Simulation summary

InGaSeTe, In-site Pb in a sheet, 1-in-9 replacement / HSE (remark: doubtful) / total spin moment per cell: 1 μ_B
orthorhombic copper germanate, Cu-site Mg, 25% Mg substitution / MS-PBEl (remark: not the ground state) / total spin moment per cell: 3 μ_B / largest local spin magnetic moment μ_spin: 0.702 μ_B
GdTaO4 [P2/c], Si substituting for O (4-fold site), 1 in 16 / GGA-PBEsol / total spin moment per cell: 28 μ_B / largest local spin magnetic moment μ_spin: 6.864 μ_B
SrHOI [C2/m], La substituting for Sr, 1 in 8 / GGA-PBEsol (remark: doubtful: the moment doesn't fit the electron count, so bands are partly filled on this k-mesh) / total spin moment per cell: 0.889 μ_B / largest local spin magnetic moment μ_spin: 0.212 μ_B
In3Ga2N5 [R3m, No. 160], neutral In vacancy (site 1 of 3), 30-site supercell / r2SCAN+rVV10 / total spin moment per cell: 3 μ_B / largest local spin magnetic moment μ_spin: 0.737 μ_B
W2SSeTe2 [P3m1, No. 156], neutral W vacancy (next to 3 S and 3 Se), 24-site supercell / rev-vdW-DF2 (remark: doubtful: the moment doesn't fit the electron count, so bands are partly filled on this k-mesh) / total spin moment per cell: 0.527 μ_B / largest local spin magnetic moment μ_spin: 0.052 μ_B
K2TlFeO4 [I-4, No. 82], Fe-site Ni, 1-in-4 replacement / GGA-PBEsol (remark: not the ground state; doubtful: the moment doesn't fit the electron count, so bands are partly filled on this k-mesh) / total spin moment per cell: 17.9 μ_B / largest local spin magnetic moment μ_spin: 3.703 μ_B
GaAlS3 [Cmc21, No. 36], neutral Al vacancy, 30-site supercell / rVV10 (remark: doubtful: the moment doesn't fit the electron count, so bands are partly filled on this k-mesh) / total spin moment per cell: 2.188 μ_B / largest local spin magnetic moment μ_spin: 0.352 μ_B
ZrSn3Se8 [P-1, No. 2], Sn-site Cr (site 1 of 2), 1-in-6 replacement / r²SCAN (remark: doubtful: the moment doesn't fit the electron count, so bands are partly filled on this k-mesh) / total spin moment per cell: 2.537 μ_B / largest local spin magnetic moment μ_spin: 2.971 μ_B
Sr2CoReO6 [P21/c, No. 14], neutral Co-on-Sr antisite defect, 40-site supercell / GGA-PBEsol (remark: not the ground state) / total spin moment per cell: 11 μ_B / largest local spin magnetic moment μ_spin: 2.312 μ_B
MgCd3S3Se [Cm], neutral Cd vacancy (next to 2 S and 2 Se), 48-atom cell / r2SCAN+rVV10 (remark: doubtful: the moment doesn't fit the electron count, so bands are partly filled on this k-mesh) / total spin moment per cell: 1.859 μ_B / largest local spin magnetic moment μ_spin: 0.332 μ_B
NaYO2 [C2/c], neutral Na vacancy (site 2 of 2), 32-atom cell / LDA / total spin moment per cell: 0.999 μ_B / largest local spin magnetic moment μ_spin: 0.184 μ_B
K3CuC4N4 [R3c, No. 161], C-site As (2-fold site), 1-in-8 replacement / r2SCAN50 / total spin moment per cell: 1 μ_B / largest local spin magnetic moment μ_spin: 0.562 μ_B
beta-Al2TiO5 [Cmcm], Pd substituting for Al, 25% Pd / PBEsol+SOC / total spin moment per cell: 0.995 μ_B / largest local spin magnetic moment μ_spin: 0.556 μ_B / largest magnitude of the atomic orbital moment μL: 0.122 μ_B
Mg2PdZn5 [I4/mmm, No. 139], Mg-site Mn, 1-in-8 replacement / GGA-PBEsol (remark: doubtful) / total spin moment per cell: 2.889 μ_B
Ba2LaFeO6 [Fm-3m, No. 225], Ba-site Rb, 1-in-8 replacement / mBEEF (remark: not the ground state) / total spin moment per cell: 13 μ_B / largest local spin magnetic moment μ_spin: 2.500 μ_B
CaMn2Bi2 [P-3m1], Ag substituting for Mn, 1 in 12 / TM (remark: doubtful: the moment doesn't fit the electron count, so bands are partly filled on this k-mesh) / total spin moment per cell: 4.967 μ_B / largest local spin magnetic moment μ_spin: 4.118 μ_B
SbSeO, Sb-site S in a sheet, 1-in-10 replacement / GGA-PBEsol / total spin moment per cell: 1 μ_B / largest local spin magnetic moment μ_spin: 0.181 μ_B
thortveitite-type yttrium disilicate, Si-site Au, 1-in-6 replacement / mBJ / total spin moment per cell: 1 μ_B / largest local spin magnetic moment μ_spin: 0.620 μ_B
MgZnSe2 [I-42d, No. 122], Mg-site Ag, 1-in-8 replacement / GGA-PBEsol (remark: doubtful) / total spin moment per cell: 0.315 μ_B / largest local spin magnetic moment μ_spin: 0.052 μ_B
copper(I) tetracyanoborate (CuBC4N4) [P-43m, No. 215], N-site Zn, 1-in-16 replacement / GGA-PBEsol / total spin moment per cell: 1 μ_B / largest local spin magnetic moment μ_spin: 0.667 μ_B
germanium diselenide (GeSe2) [I-42d, No. 122], Ge-site Cr, 1-in-10 replacement / LDA / total spin moment per cell: 2 μ_B / largest local spin magnetic moment μ_spin: 1.872 μ_B
Cs2US4 [I4/mmm, No. 139], U-site Nb, 1-in-5 replacement / GGA-PBEsol (remark: doubtful) / total spin moment per cell: 0.466 μ_B / largest local spin magnetic moment μ_spin: 0.032 μ_B
Zr2Sn3S10 [P-3m1, No. 164], Sn-site In (site 2 of 2), 1-in-9 replacement / r²SCAN / total spin moment per cell: 1 μ_B / largest local spin magnetic moment μ_spin: 0.134 μ_B
In3Ga3As2Sb4 [P3m1, No. 156], neutral As-on-Ga antisite defect (site 1 of 3), 36-site supercell / PBE0 (remark: doubtful) / total spin moment per cell: 0.500 μ_B / largest local spin magnetic moment μ_spin: 0.101 μ_B
calcium oxide (CaO), Ca-site Sc, 6.25% Sc substitution / r2SCANh (remark: doubtful) / total spin moment per cell: 0.250 μ_B / largest local spin magnetic moment μ_spin: 0.107 μ_B
MgCd4S3Se2 [P1, No. 1], neutral Cd vacancy (site 3 of 4), 30-site supercell / r2SCAN+D3(BJ) / total spin moment per cell: 1.983 μ_B / largest local spin magnetic moment μ_spin: 0.418 μ_B
Ni2ZrSnO6 [R3], neutral Zr interstitial, 40-atom cell / GAM (remark: not the ground state) / total spin moment per cell: 14 μ_B / largest local spin magnetic moment μ_spin: 1.447 μ_B
BaPdNiO4 [Imma, No. 74], Ba-site Sr, 1-in-4 replacement / GAM / total spin moment per cell: 8 μ_B / largest local spin magnetic moment μ_spin: 1.467 μ_B
bismuth tungstate (Bi2WO6) [P42/mnm, No. 136], neutral H in an interstitial position, 36-site supercell / r2SCAN+D3(BJ) / total spin moment per cell: 1 μ_B / largest local spin magnetic moment μ_spin: 0.751 μ_B
YRhF6 [R-3, No. 148], Rh-site Pt, 1-in-4 replacement / GGA-PBEsol / total spin moment per cell: 1 μ_B / largest local spin magnetic moment μ_spin: 0.585 μ_B
NiAl2O4 [I41/amd], Te substituting for Ni, 1 in 4 / HSE03 / total spin moment per cell: 4.745 μ_B / largest local spin magnetic moment μ_spin: 1.554 μ_B